clean Mo(110) surface, band of the antisymmetric deformation of CH3 bonded to Al and Mo (the higher in wavenumber of 2 such; one mode per cell) at the reacting site after the step AlHMe2 → AlMe2* + H*, supercell cross-section 1.1 nm² by rev-vdW-DF2 (remark: such values missed their lab check in r2SCAN+rVV10; the product may have lower forms) => harmonic frequency 1375 cm^-1
hydroxylated (001) face of monoclinic-phase HfO₂ with bridge-bonded OH at an areal density of 7.6 nm⁻², band of the bend of OH bonded to two Hf (the highest in wavenumber of 3 such; 4 modes per cell), supercell cross-section 1.1 nm² by rev-vdW-DF2 (remark: such values missed their lab check in r2SCAN+rVV10) => intensity-weighted mean harmonic frequency 1104 cm^-1
InGaZnO₄ (amorphous, surface OH: 6.9 nm⁻²), band of the O-H stretch of OH bonded to Ga and In (one mode per cell) at the reacting site after the step O-H* + AlMe3 → O-AlMe2* + CH4, supercell cross-section 1.2 nm² by r²SCAN+rVV10 (remark: such values missed their lab check in r2SCAN+rVV10; one small patch, and a learned potential made the glass; the product may have lower forms) => harmonic frequency 3807 cm^-1, band position with Morse anharmonic correction 3621 cm^-1, harmonic wavenumber with deuterium substituted for hydrogen 2772 cm^-1
dimerized Si(100) slab (2×1 reconstruction, one terminal H per dimer atom), band of the symmetric stretch of H bonded to two B (the higher in wavenumber of 2 such; one mode per cell) at the reacting site after the step Si-H* + B2H6 → Si-B2H5* + H2, supercell cross-section 1.2 nm² by PBEsol (remark: the product may have lower forms) => harmonic frequency 2128 cm^-1
OH-terminated α-cristobalite SiO₂(101) with 4.9 single Si-OH groups per nm², band of the Si-O stretch of OH bonded to Si (the lower in wavenumber of 2 such; one mode per cell) at the reacting site after the step O-H* + Hf(MeCp)2Me(OMe) → O-Hf(MeCp)2(OMe)* + CH4, supercell cross-section 1.6 nm² by r²SCAN+rVV10 (remark: such values missed their lab check in r2SCAN+rVV10; the product may have lower forms) => harmonic frequency 941 cm^-1, harmonic wavenumber with deuterium substituted for hydrogen 938 cm^-1
(0001) face of beta-Si₃N₄ carrying 6.0 OH sites and 6.0 NH sites per nm², band of the Si-O stretch of O bonded to Hf and Si (one mode per cell) at the reacting site after the step O-H* + Hf(NMe2)4 → O-Hf(NMe2)3* + HNMe2, supercell cross-section 1.5 nm² by PBEsol (remark: such values missed their lab check in r2SCAN+rVV10; the product may have lower forms) => harmonic frequency 978 cm^-1
zinc-blende InP (F-43m), Cd on In's site next to Si on In's site, charge 0, Cs symmetry, local vibrational mode: the highest of 8 found about its light atoms, mainly a stretch of P-Si by HSE06 at r²SCAN's lattice (remark: further local modes may be missing) => harmonic frequency calculated in the 64-atom host supercell with one k-point 438 cm^-1
dimerized Ge(100) slab (2×1 reconstruction, one terminal H per dimer atom), band of the skeletal bend at N bonded to two C and Hf (mixed with the torsion of CH3 bonded to C; skeletal bend at Hf bonded to Ge and three N; the lower in wavenumber of 2 such; one mode per cell) at the reacting site after the step Ge-H* + Hf(NEtMe)4 → Ge-Hf(NEtMe)3* + HNEtMe, supercell cross-section 1.3 nm² by rev-vdW-DF2 (remark: the product may have lower forms) => harmonic frequency 305 cm^-1
AlN(0001) with three NH₂ and one NH₃ per four surface Al atoms (one adsorbate on each), band of the wag of NH2 bonded to Al (mixed with the rock of NH2 bonded to Al; the 2nd highest in wavenumber of 4 such; 2 modes per cell), supercell cross-section 1.0 nm² by PBEsol (remark: the slab has an unscreened polarization field) => intensity-weighted mean harmonic frequency 696 cm^-1
tetragonal SnO, hydrogen interstitial (Hᵢ), charge +1, C1 but nearly Cs symmetry, local vibrational mode: the 3rd highest of 3, a bend or wag of H across its bond to O by HSE06 at r²SCAN's lattice (remark: the structure may be metastable in r2SCAN) => harmonic vibrational frequency 822 cm^-1
wurtzite GaN (P6₃mc), boron–indium defect pair (B_Ga–In_Ga), charge 0, C1 symmetry, local vibrational mode: the 3rd highest of 7 found about its light atoms by r2SCAN (remark: the defect has a further local mode, which wasn't calculated; may lie within the host's longitudinal optical band) => harmonic vibrational frequency 760 cm^-1, harmonic wavenumber ν̃ after ¹¹B → ¹⁰B isotope substitution of the defect boron atom 771 cm^-1
c-BAs, arsenic–carbon defect pair (As_B–C_As), charge -1, C3v symmetry, local vibrational mode: the 4th highest of 4, 2-fold degenerate, in a phonon gap by r2SCAN (remark: its lab check passed, but had no case like this; the cell may be too small; may depend on the cell's size and k-points) => harmonic vibrational frequency 392 cm^-1, harmonic frequency with ¹³C substituted for ¹²C at the defect C atom 387 cm^-1
B4 ZnO, silver–silicon defect pair (Ag_Zn–Si_Zn), charge +1, C1 symmetry, local vibrational mode: the 3rd highest of 5 by HSE06 at r²SCAN's lattice (remark: its lab check passed, but had no case like this) => harmonic vibrational frequency 833 cm^-1
4H-SiC(0001), with one OH on each top Si atom, band of the torsion of OH bonded to Si (mixed with the bend of OH bonded to Hf and Si; one mode per cell) at the reacting site after the step O-H* + HfCl4 → O-HfCl3* + HCl, 1.0 nm² cell by rev-vdW-DF2 (remark: an idealized termination; the product may have lower forms) => harmonic frequency 645 cm^-1
hydroxylated (111) surface of bixbyite In₂O₃ with a bridging OH density of 3.4 nm⁻², gain peak (mostly the O-H stretch of weakly hydrogen-bonded OH bonded to three In) in the infrared difference spectrum (after less before, reacting groups only, field normal to the surface, 20 cm-1 line width) of the step O-H* + HfCl4 → O-HfCl3* + HCl, supercell cross-section 1.8 nm² by r²SCAN+rVV10 (remark: such values missed their lab check in r2SCAN+rVV10; the product may have lower forms) => harmonic frequency 3647 cm^-1
α-CaF₂, oxygen–yttrium defect pair (O_F–Y_Ca), charge 0, C3v symmetry, local vibrational mode: the highest of 2, mainly a stretch of Y-O by r2SCAN => harmonic vibrational frequency 565 cm^-1, harmonic LVM frequency with the defect's ¹⁶O replaced by ¹⁸O 540 cm^-1
theta-Al₂O₃, hydrogen interstitial (Hᵢ), charge -1, Cs symmetry, local vibrational mode: the 3rd highest of 3, a bend or wag of H across its bonds to Al and Al by PBEsol at r²SCAN's lattice => harmonic vibrational frequency 1164 cm^-1
Ru(0001), with a quarter layer of O in hcp hollows (2×2), band of the C-H stretch of CH bonded to two C and Ru (10 modes per cell) at the reacting site after the step RuCp2 → Ru(C5H5)* + C5H5*, supercell cross-section 1.0 nm² by rev-vdW-DF2 (remark: such values missed their lab check in r2SCAN+rVV10; another conformer than in r2SCAN+rVV10; the product may have lower forms) => intensity-weighted mean harmonic frequency 3140 cm^-1